With r2SCAN+rVV10, we obtain for a gain peak (mostly the symmetric C-H stretch of CH3 bonded to C) in the infrared difference spectrum (after less before, reacting groups only, field normal to the surface, 20 cm-1 line width) of the step ZnEt* → Zn* + Et* (earlier: ZnEt2 dissociates at its bond to Et) on bare (0001)-oriented Ru (cell area 1.0 nm²) (remark: not checked against measurements; the product may have lower forms) an infrared intensity gained (per cell, as that of one line of the same height) of 28 km/mol.
Calculations on a gain peak (mostly the As-H stretch of AsH2 bonded to Ge; the lower in wavenumber of 2 such) in the infrared difference spectrum (after less before, reacting groups only, field normal to the surface, 20 cm-1 line width) of the step AsH3(g) → AsH2* + H* (at neighbouring atoms of two dimers in one row (bare Ge and bare Ge)) on bare silicon (001) surface with a 2×1 reconstruction (cell area 2.4 nm²) with r2SCAN+rVV10 (remark: not checked against measurements; the product may have lower forms) yield an infrared intensity gained (per cell, as that of one line of the same height) of 1.1 km/mol.